PdY (1 0 1) [Cmcm, no. 63] was studied in r2SCAN meta-GGA, where its surface energy γ equals 1.16 J/m².

The (110) surface of Zr5Te4 [I4/m] was studied in PET-MAD, on structures that it relaxed and DFT didn't (remark: on (110), nearest to Zr), where its dissociative adsorption barrier of gas-phase N2 (MLIP, on MLIP-relaxed structures) equals 3.56 eV and its dissociative adsorption energy of N2 with fragments on neighboring sites, relaxed and evaluated with a machine-learned potential equals -2.84 eV.

Within HSE06 hybrid DFT, tetragonal WO3 [P4/ncc] is found to have a calculated minimum direct band gap of 2.38 eV. When WO3 (P21/c) is measured, the smallest direct gap is 3.5 eV (direct optical gap, photoelectrochemical).

lithium gallium nitride [Ia-3, no. 206] was studied in HSE06 hybrid DFT, where its calculated electronic band gap equals 3.75 eV. As measured, it has an optical gap of 4.15 eV (Li3AlN2 type, 298 K, optical absorbance and photoacoustic).

Al2Ru2CaSrB [I4mm, no. 107] was studied in r2SCAN meta-GGA, where its net magnetization equals 0.00 μB/atom.

Au4CuRb [Cmmm, no. 65] was studied in r2SCAN meta-GGA, where its shear modulus G equals 29 GPa and its Young's modulus E equals 77 GPa.

Within the study of adsorption in HSE06 (starting from r²SCAN+rVV10's structures), CuNiGeAs (0001) [R-3m, no. 166] is found to have an E_ads of COOH (HSE06) of -0.11 eV, an E_ads of HCOO (HSE06) of -0.46 eV and a HSE06-calculated ΔΔE_ads(COOH − HCOO) of 0.35 eV.

Within r2SCAN meta-GGA, Co4NaGeO10 [C2/m, no. 12] is found to have a calculated electronic band gap of 0.20 eV.